{"formula": "Ni4Ag5", "sg": "I4/mmm", "xc": "mTASK", "density of states within about 0.2 eV of the Fermi level [states/eV per atom]": 0.524, "spin polarisation near the Fermi level [%]": -52.17, "largest spin moment on one atom [μB]": 0.723}
{"formula": "Cd3SnSe3Te", "sg": "Amm2", "xc": "GGA-PBEsol", "remark": "without LO-TO splitting", "highest zone-center phonon [cm-1]": 149}
{"formula": "MgZrIrCo", "sg": "P-43m", "xc": "r²SCAN", "formation energy [eV/atom]": -0.52}
{"formula": "tetragonal Rb2TeCl4Br2", "sg": "#139", "xc": "DFT-LDA", "remark": "doubtful: it includes the strain energy of another functional's geometry", "formation energy [eV/atom]": -1.52}
{"formula": "RuPd3Ge4", "sg": "Pm", "case": "+3% biaxial strain in the (001) plane", "xc": "revTPSS", "density of states within about 0.2 eV of the Fermi level [states/eV per atom]": 0.424}
{"formula": "tetragonal MnFe5Al4", "sg": "#123", "xc": "r²SCAN", "magnetic moment [μB/atom]": 0.89}
{"formula": "monoclinic CF4", "sg": "#15", "case": "at a pressure of 2 GPa", "xc": "HSE06+D3", "lowest optical phonon at the zone centre (negative if imaginary) [cm⁻¹]": 56.06}
{"formula": "cubic MnCr4Al", "sg": "#216", "xc": "GGA-PBEsol", "remark": "without LO-TO splitting", "highest zone-center phonon [cm-1]": 405}